We ran RPBE on r²SCAN geometries on dissolved Sb in NiSi2 [Fm-3m] (rich limits set by the pure elements or spontaneous vacancies, ignoring other compounds) (remark: not checked against measurements) and found that its equilibrium activation energy of diffusion as an interstitial, from its most stable site (Ni-rich) is 5.41 eV and its equilibrium activation energy of diffusion as an interstitial, from its most stable site (Si-rich) is 4.94 eV.
We ran PBEsol ΔSCF on r²SCAN+rVV10 geometries on a C atom (bonded to O and Ru, and to Ti of the surface; one of 2 alike) of intact adsorbed RuCpEt(CO)2 on clean TiN(100) surface (0.86 nm⁻² coverage) (remark: not checked against measurements) and found that its core-level C 1s binding-energy shift (relative to C bonded to O and Ru in gaseous RuCpEt(CO)2, after adding the adsorbate-free surface's work function) is -4.27 eV.
We ran r2SCAN on interstitial Co at the perfect 60° dislocation in Si [Fd$\bar{3}$m, #227] (Burgers vector 1/2⟨110⟩, line along ⟨110⟩, glide plane (111), core structure: glide set, with a 5/7 ring and its core atoms paired along the line, one defect per 15.4 Å of line) (remark: this method missed its lab check; the clean dislocation would itself be charged) and found that its binding energy to the dislocation (positive if they attract, charge +1) is 0.31 eV.
When the reactant-complex minimum on the gas-phase potential energy surface for the oxidative addition IrCl3 + HI → IrHCl3I (spin triplet) is calculated with r²SCAN-D4//ωB97X-D3(BJ) (remark: not checked against measurements; strong spin-orbit coupling is left out), the enthalpy at 298 K relative to the separated reactants is -70.8 kJ/mol.
We ran ωB97M-V/SMD//B3LYP-D4 on cleavage of the Sn–O bond of Sn(OH)$_3$–OSi(OH)$_3$, a molecular model of tin silicate, by HF together with H$_3$O⁺ in water (3 extra explicit H2O, [preassociated etchant] = 1 M, via initial coordination of the entering group to the metal) (remark: this method missed its lab check; the metal has fewer neighbors than in many solids, so may react far more easily than its film; the metal may hold too few waters; ωB97M-V's barriers on metals are below measured ones; forms with a further bridge, which can be much lower, were left out) and found that its Gibbs energy barrier at 25 °C (largest rise from the reactants or any minimum reached first) is 61.7 kJ/mol and its log10 of the Eyring rate per bond in s⁻¹ (25 °C, 1 mol/L of preassociated etchant) is 2.0.
When the dissociation of adsorbed CH$_2$CCH into adsorbed CHCCH and H on the Al/Ru-terminated RuAl(110) surface is calculated with harmonic transition-state theory on r²SCAN+rVV10//rev-vdW-DF2 (remark: the same calculation in rev-vdW-DF2 missed its lab check on barriers; the slab's lower magnetic state isn't used), the log10 of the forward rate constant in s⁻¹ (200 °C) is 7.1, the log10 of the forward rate constant in s⁻¹ (300 °C) is 8.1, the log10 of the forward rate constant in s⁻¹ (400 °C) is 8.9 and the log10 of the backward rate constant in s⁻¹ (300 °C, per site at unit coverages) is 7.2.
We ran LC-ωPBE-D3(BJ)/SMD//B3LYP-D4 on aqueous H$_2$O$_2$ with NH$_3$ oxidizing the Ge-Ge bond of the germanium model cluster GeH(GeH$_3$)(OH)-GeH$_3$ (3 more explicit waters, c(etchant) = 1 mol/L, etchant preassembled, oxidation in one step) (remark: this method missed its lab check) and found that its Gibbs energy of the reactant complex relative to the separated reactants (25 °C) is 17.2 kJ/mol, its Gibbs energy of the transition state relative to the separated reactants (2 Ge-O bonds form, Ge-Ge breaks, O-O breaks and H transfer, 25 °C) is 135.3 kJ/mol and its Gibbs energy of the product complex relative to the separated reactants (25 °C) is -345.0 kJ/mol.
We ran LAK on r²SCAN geometries on an O atom (bonded to 3 In at 2.05 to 2.11 Å) in amorphous indium-zinc oxide (5:1 In:Zn) (pristine, quenched model 7) (remark: such values missed their lab check; a learned potential made the glass) and found that its quadrupole coupling C_Q of ¹⁷O is 5.08 MHz.
We ran ωB97M-V//ωB97X-D3(BJ) on the gas-phase dissociative ionization e⁻ + BMe3(thf) → BMe2(thf)⁺ + CH3 + 2 e⁻ (thf: tetrahydrofuran) (remark: not checked against measurements) and found that its thermochemical threshold energy at 0 K is 8.03 eV.
We ran PBEsol on rescaled RPBE geometries on the bound vacancy–sulfur pair in Co [Fm$\bar{3}$m, #225] (ferromagnetic, equilibrium vacancy concentration, H$_2$S and H$_2$ at 1 bar each, assuming no compound formation) (remark: not checked against measurements; it has a very soft mode at the vacancy, so its vibrations are rough) and found that its log10 of the solubility in S atoms per host atom (100 °C) is -4.7 and its log10 of the solubility in S atoms per host atom (400 °C) is -2.7.
We ran PBEsol on Mo diffusion in bulk hcp Ru (remark: the same calculation in r2SCAN missed its lab check) and found that its energy of the substitutional Mo above the most stable state of Mo there is 0.00 eV and its energy of the pair of substitutional Mo and a vacancy on Ru sites above the most stable state of Mo there is 3.04 eV.
We ran HSE06 on Sb$_{In}$ in InAlP$_2$ [P$\bar{4}$m2, #115] and found that its transition level above valence band (+2/+1) is 0.99 eV, its transition level below conduction band (+2/+1) is 1.27 eV, its transition level above valence band (+1/0) is 1.36 eV, its transition level below conduction band (+1/0) is 0.91 eV, its transition level above valence band (0/-1) is 2.11 eV and its transition level below conduction band (0/-1) is 0.15 eV.
We ran rev-vdW-DF2 on the reaction AlH3(N(CH3)3)* → AlH3* + N(CH3)3* on Al/Rh-terminated RhAl(110) precovered with 5.9 Cl per nm² (1.01 nm² cell) (remark: this method missed its lab check on clean surfaces' barriers; the barrier may be too high, as the path starts above the reactants' lowest state; only an estimate, as no saddle converged) and found that its energy of the transition state relative to the gas-phase reactant is -1.73 eV and its energy of the transition state less that on the clean surface, both relative to the gas is 0.54 eV.
We ran ωB97X-D3(BJ) on the reaction of Pt(CH$_3$)$_2$(CO)$_2$ with Si$_2$H$_6$ to form Pt(SiH$_3$)(CH$_3$)(CO)$_2$ and SiH$_3$CH$_3$ in the gas phase and found that its Pt-Si distance (new bond in the first product) is 2.36 Å, its Pt-Si Mayer bond order (new bond in the first product) is 0.83, its Hirshfeld charge on the Pt in the first product is 0.19 e, its Si-C distance (new bond in the second product) is 1.87 Å, its Si-C Mayer bond order (new bond in the second product) is 1.10 and its Hirshfeld charge on the Si in the second product is 0.31 e.
When Zn at the symmetric Σ9 (114)[1$\bar{1}$0] tilt GB in Ir (fcc) (dopant on Ir site, 0.8 dopant atoms/nm²) is calculated with LAK + Landauer transport (remark: the same calculation in r2SCAN missed its lab check on pure metals' clean boundaries; a lower structure may exist; may not be converged), the specific resistance added to the clean boundary's is 0.031 fΩ m², the specific resistance is 0.601 fΩ m², the mean electron reflection probability is 54.7 % and the Landauer conductance per area is 0.9112 ×10¹⁵ S/m².
We ran PBEsol on polar orthorhombic (Pca21) ZrO2 with N on 3.12% of the anion sites and compensating vacancies on 1.56% of the O sites ((111) film at 0% biaxial strain, Zr32O61N2 cell, uniform polarization reversal with oxygen crossing the cation planes, through Pbcm) (remark: the same calculation in r2SCAN+rVV10 missed its lab check; real films switch at far lower fields) and found that its intrinsic coercive field from the path's steepest slope (forward) is 15.9 MV/cm and its intrinsic coercive field from the path's steepest slope (backward) is 15.2 MV/cm.
When an H atom (of a hydroxyl; nearest O at 0.968 and 2.38 Å; its O has In at 2.22 Å (which has 6 O), In at 2.23 Å (6 O)) at interstitial H (charge -1; as a hydroxyl; nearest metals In at 2.5 Å, In at 2.6 Å, In at 2.8 Å, In at 2.9 Å and In at 3.3 Å) in amorphous indium-zinc oxide (1:2 In:Zn) is calculated with LAK on r²SCAN geometries (remark: such values missed their lab check, which had only other elements; a learned potential made the glass; metals trap two of the electrons, and in HSE06 such forms are almost never as stable as charge +1; includes a lasting rearrangement of the glass), the quadrupole coupling C_Q of ²H is 0.304 MHz and the field-gradient asymmetry η is 0.00.
When intergranular diffusion of H along the Σ5 (210)[001] symmetrical tilt boundary in fcc Au is calculated with PBEsol (remark: the same calculation in r2SCAN missed its lab check), the energy of the substitutional H above the most stable state of H there is 0.14 eV and the energy of the interstitial H above the most stable state of H there is 0.00 eV.
When one Ar atom on free-standing pristine monolayer 1H-WSe2 is calculated with rev-vdW-DF2 on r²SCAN+rVV10 geometries (remark: r2SCAN+rVV10 missed its lab check on the few such cases measured; bonds of the sheet break open; new bonds form within the sheet; partly strain, at r2SCAN+rVV10's lattice constant), the energy relative to the free gas (at the transition state for passing through) is 9.86 eV.
When t-phase Hf$_{0.5}$Zr$_{0.5}$O$_2$ (space group P42/nmc) with 6.25 cation% Y and 6.25 cation% P (fully relaxed Hf$_{14}$Zr$_{14}$Y$_2$P$_2$O$_{64}$ supercell, one special quasi-random structure) is calculated with HSE06 (remark: not checked against measurements; the tetragonal cell is distorted, and is tetragonal only on average), the mean optical permittivity is 4.39.
When the gas-phase ligand-exchange reaction Sn(CH$_3$)$_4$ + Si$_2$H$_6$ → SnH(CH$_3$)$_3$ + CH$_3$SiH$_2$SiH$_3$ is calculated with PBE0-D3(BJ)//ωB97X-D3(BJ) (remark: not checked against measurements), the activation enthalpy at 298 K (from separated reactants, singlet path) is 227.9 kJ/mol.
When interstitial In in amorphous Ga$_2$O$_3$ (E$_F$ at midgap) is calculated with DD-PBE0 on r²SCAN geometries (remark: not checked against measurements; a learned potential made the glass), the most stable charge state is 3 e.
When a Si dangling bond backed by two O and one Si near the SiO$_2$/Si(110) interface (1.4 Å into the amorphous SiO2 from interface 1, total charge 0, reaction: Si-F + H2O → Si-OH + HF) is calculated with r2SCAN (remark: one path at one site in one model; a route with other bond changes is lower; not checked against measurements), the forward barrier is 1.81 eV.
When a Zn atom (bonded to 4 O at 1.90 to 2.16 Å) in amorphous In-Ga-Zn-O (In:Ga:Zn = 1:4:1) (pristine, quenched model 8) is calculated with LAK on r²SCAN geometries (remark: such values missed their lab check; a learned potential made the glass), the quadrupole coupling C_Q of ⁶⁷Zn is -27.6 MHz.